{"formula": "Cd5STe4", "sg": "R3m", "case": "(11-20) surface, 4.6 Å film", "xc": "SCAN", "remark": "doubtful: it includes the strain energy of another functional's geometry", "surface energy per unit area [J m⁻²]": 0.22}
{"formula": "ordered Hg0.5Zn0.5Te", "sg": "R3m", "case": "(11-20) surface, 4.4 Å thick film", "xc": "DFT-r2SCAN", "average nearest-neighbor distance [Å]": 2.626, "film thickness t from the outermost nuclear positions [Å]": 2.939, "shortest interatomic contact [Å]": 2.569}